TiF, chlorine-on-fluorine substitution in a sheet, 1 in every 18 substituted | HISS | electronic density of states near the Fermi level (within about 0.4 eV): 0.236 states/eV per atom
Zr2Si (space group I4/mcm), Cr substituting for Zr, 25% Cr | r²SCAN+rVV10 | electronic density of states near the Fermi level (within about 0.4 eV): 0.591 states/eV per atom | spin polarisation of the electronic states near the Fermi level: 22.61 % | net μ_spin per cell: 1.874 Bohr magnetons | largest atomic spin magnetic moment: 3.259 Bohr magnetons
Y6ZnTe3S2 (space group C2/m), phosphorus-on-sulfur substitution, 1 in every 6 substituted | GGA-PBEsol | electronic density of states near the Fermi level (within about 0.4 eV): 0.447 states/eV per atom
Te (space group Pm-3m) | PBEsol+D3(BJ) | electronic density of states near the Fermi level (within about 0.4 eV): 0.596 states/eV per atom
BaPtGaSn2 (space group I4mm), antimony-on-tin substitution, x_Sb = 25% | GGA-PBEsol | electronic density of states near the Fermi level (within about 0.4 eV): 0.341 states/eV per atom
Nb4GeC2Sb (space group P-6m2) | GGA-PBEsol | electronic density of states near the Fermi level (within about 0.4 eV): 0.474 states/eV per atom
La2CoPd3Ge4 (space group P4mm), strontium-on-lanthanum substitution (18-fold site), 1 in every 8 substituted | HSE | electronic density of states near the Fermi level (within about 0.4 eV): 0.475 states/eV per atom
ordered Cd0.25Hg0.25Zn0.5SnSb2 (space group C2) | HSE | electronic density of states near the Fermi level (within about 0.4 eV): 0.094 states/eV per atom
CaLa3Ti4O12 (space group Pm), neutral O vacancy (site 6 of 8), 40-atom cell | vdW-DF-C09 | electronic density of states near the Fermi level (within about 0.4 eV): 0.403 states/eV per atom
Ag19AuSn8 (space group P1) | GGA-PBEsol | electronic density of states near the Fermi level (within about 0.4 eV): 0.305 states/eV per atom
MoVSe2Te2 (space group P3m1), tungsten-on-molybdenum substitution, 1 in every 4 substituted | GGA-PBEsol | electronic density of states near the Fermi level (within about 0.4 eV): 0.295 states/eV per atom | spin polarisation of the electronic states near the Fermi level: -25.10 % | net μ_spin per cell: 3.405 Bohr magnetons | largest atomic spin magnetic moment: 1.136 Bohr magnetons
Pt3Pd5 (space group R-3m), neutral Pt-on-Pd antisite (site 1 of 3), 32-atom cell | r²SCAN | electronic density of states near the Fermi level (within about 0.4 eV): 1.563 states/eV per atom
Ti3Si2 (space group P4/mbm) | MS1 | electronic density of states near the Fermi level (within about 0.4 eV): 0.749 states/eV per atom
Sc3PtGa2Al3 (space group P-62m), zirconium-on-scandium substitution, 1 in every 9 substituted | HSE | electronic density of states near the Fermi level (within about 0.4 eV): 0.222 states/eV per atom
NbMnRu2 (space group P4/mmm), neutral antisite niobium on the manganese sublattice, 32-atom simulation cell | r²SCAN+rVV10 | electronic density of states near the Fermi level (within about 0.4 eV): 0.493 states/eV per atom | spin polarisation of the electronic states near the Fermi level: 48.42 % | net μ_spin per cell: 29.37 Bohr magnetons | largest atomic spin magnetic moment: 3.882 Bohr magnetons
Ti2RuZn (space group P4/mmm), gallium-on-zinc substitution, 1 in every 8 substituted | OFR2 | electronic density of states near the Fermi level (within about 0.4 eV): 0.546 states/eV per atom